Compound  Space group  Case  Functional  Net magnetic moment [μB per atom]
Fe2Ni  P-3m1  (0001) surface, 7.4 Å film  GGA-PBE  2.07
NiFe  R-3m  (10-11) surface, 4.3 Å film  GGA-PBEsol  1.70
NiFe2Si  F-43m  (1 1 0) surface plane, 3.9 Å thick film  GGA-PBEsol  1.22
Zr2Ti2VN5  Imm2  (010) surface, 6.5 Å film  LDA  0.00
NiPtFeMo  P4mm  (1 1 0) surface plane, 7.6 Å thick film  GGA-PBE  0.83
Fe3Co2Al  P4/mmm  (110) surface, 3.9 Å film  GGA-PBEsol  1.84
GaTiCl6  R3  isolated sheet, 2-layer-thick film  rVV10  0.12
Ni2Pt  I4/mmm  -  GGA-PBEsol  0.52